initially bare MgO(100) surface with O replaced by 2 F (8.5 per nm²), recoil ejection of MgF from the surface, kick along the outward normal to the group MgF as a whole with ligands that it shared with its neighbours, which has 3 Mg-F, 1 Mg-O and 1 F-Mg bonds to the surface and whose Mg is outermost, 1.41 nm² cell at 0 K; r²SCAN; average Mg-F bond length to the surface before the kick: 2.03 Å; length of the Mg-O bond anchoring it to the surface prior to recoil: 2.04 Å; length of the F-Mg bond anchoring it to the surface prior to recoil: 1.90 Å; intra-group Mg-F bond length in the unkicked structure: 1.89 Å; net Bader charge on the group before the kick: 0.86 e; q$_{Bader}$ of the kicked Mg (before the kick): 1.71 e